PBEsol + Kubo-Greenwood predicts that Ni randomly substituted for Si in NiSi$_{2}$ (Fm$\bar{3}$m, cubic) (5.8 per 100 lattice sites, or 9% of the Si sites, atoms at rest, averaged over directions) (remark: not checked against measurements; over 15% unsure, as the sampled cells differ) has a residual resistivity ρ$_{0}$ of 53.1 μΩ-cm and a residual electrical resistivity normalized by defect concentration of 9.2 μΩ cm per % of sites.
r2SCAN+rVV10 gives antipolar orthorhombic (Pbca) ZrO2 with Sr on 3.12% of the cation sites and compensating vacancies on 1.56% of the O sites (clamped to the polar phase's (001) plane at +1% biaxial strain, in its own lowest orientation, one quasi-random Zr31SrO63 cell) (remark: not checked against measurements) a smallest of the three pseudocubic lattice parameters of 5.008 Å, a length of the middle pseudocubic axis of 5.117 Å and a longest cell edge in the pseudocubic setting of 5.334 Å.
ωB97M-V//ωB97X-D3(BJ) gives the gas-phase dissociation Mo(allyl)(CO)2⁺ → Mo(CO)2 + allyl⁺ (remark: not checked against measurements; a ground state's spin is unsure) an energy change on dissociation at 0 K of 4.40 eV.
transition-state theory on r2SCAN+rVV10 predicts that the reaction [C5H7O2]* + MoO2Cl2 → Cl* + [C5H7O2]MoO2Cl* at a full inhibitor layer of acetylacetone (enol) (bound by Hacac + OH* → C5H7O2* + H2O; 3.6 per nm²) on amorphous Al$_{2}$O$_{3}$ with 7.2×10¹⁴ OH/cm² (1.11 nm² cell, gas at 10 Pa) (remark: not checked against measurements; from a constrained structure, not a true saddle; one patch of a glass that a learned potential made; the slab has a lower form; with estimated vibrations) has a log10(ν / s⁻¹) of the reaction out of the adsorbed state at 400 °C of 12.1 and a base-10 logarithm of the unimolecular rate constant from the adsorbed state in s⁻¹ at 400 °C of 3.9.
r2SCAN-D4//ωB97X-D3(BJ) predicts that gaseous Zn(tBu)2 (name: bis(tert-butyl)zinc) (remark: this method's mean absolute error is over its lab check's limit) has an IE_v of 7.42 eV.
r2SCAN-D4/SMD//B3LYP-D4 with 12 explicit outer waters gives the reaction of [Ga(H$_{2}$O)$_{6}$]³⁺ with C$_{3}$H$_{6}$NO$_{2}$⁻ in water to give [Ga(C$_{3}$H$_{7}$NO$_{2}$)(OH)(H$_{2}$O)$_{4}$]²⁺ and H$_{2}$O (ligand, in any protonation state: β-alaninate) (remark: the same calculation in ωB97M-V/SMD missed its lab check; the method's mean absolute error on like measurements is 1.9 log units) a log10 of the stability constant at 25 °C of 7.5.
transition-state theory on rev-vdW-DF2//r2SCAN+rVV10 gives the etch step (*Ge)2SiF2 + HF(g) → (*Ge)SiF3 + *GeH (HF breaking the Si-Ge back bond; once the site has reacted with 1 HF) on Si$_{0.5}$Ge$_{0.5}$(100)-(2×1) with one H per dimer atom (at a site where one Si atom starts bonded to F at 1.60, F at 1.60, Ge at 2.37, Ge at 2.37 Å, 1.22 nm² cell) (remark: r2SCAN+rVV10 missed its lab check on barriers; a lower path may exist; one random arrangement of the alloy) a log10 of the pseudo-first-order rate constant in s⁻¹ per free site, from the gas at 1 Torr and 25 °C of -14.4, a log10 of the pseudo-first-order rate constant in s⁻¹ per free site, from the gas at 1 Torr and 250 °C of -7.0, a log10 of the pseudo-first-order rate constant in s⁻¹ per free site, from the gas at 1 Torr and 600 °C of -2.9, a log10 of the rate coefficient in s⁻¹ for crossing the activation barrier from the adsorbed state, 25 °C of -8.5 and a log10 of the rate coefficient in s⁻¹ for crossing the activation barrier from the adsorbed state, 250 °C of 0.3.
rev-vdW-DF2 gives *CH$_{3}$NH$_{2}$ → *CH$_{2}$NH$_{2}$ + *H over Ru(10$\bar{1}$5) a transition-state C–H bond length for the bond being broken of 1.46 Å, a magnitude of the TS imaginary frequency with the slab atoms held fixed of 931 cm-1, a net atomic Bader charges summed over the adsorbate in the transition state of -0.01 e and a zero-point energy correction to the forward activation energy of -0.17 eV.
HSE06-D3//r2SCAN+rVV10 predicts that O$_{3}$ adsorbed on fluorinated β-Ga$_{2}$O$_{3}$(010) with 2.9 terminal and 8.7 bridging F per nm² (coverage 0.73 per nm², intact) (remark: not checked against measurements; the surface is metastable, as it has a lower form) has an adsorption energy, negative when adsorption is favourable of -0.60 eV.
ωB97M-V/SMD//B3LYP-D4 with no outer waters gives [BF$_{3}$(OH)]⁻(aq) (tetrahedral, singlet) a WBO(B–F) of 0.69 and a B–OH Wiberg bond index of 0.83.
r2SCAN+rVV10 gives the reaction O-[C5H13O2Si]* + Hf(NMe2)4 → O-Hf(NMe2)3* + [C5H13O2Si]NMe2 (Hf(NMe2)4 = tetrakis(dimethylamido)hafnium) at a full inhibitor layer of trimethoxy(propyl)silane (bound by Si(nPr)(OMe)3 + H* → SiC5H13O2* + CH4O; 1.8 per nm²) on TiN(111), with a full layer of O in the places of the next N, and H on one O in three (1.62 nm² cell) (remark: not checked against measurements; from a constrained structure, not a true saddle; other bonds change too) an E$_{TS}$ relative to the separated reactants of 3.59 eV and an E$_{TS}$ − E$_{IS}$, with the adsorbed state as initial state (IS) of 4.58 eV.
rev-vdW-DF2 predicts that Ta(CH3)2NCl2 adsorbed on N-terminated ε-TaN(10-11) (remark: some starts fell apart, so it may be short-lived) has a d(Ta–N) in the adsorbate of 1.90 Å.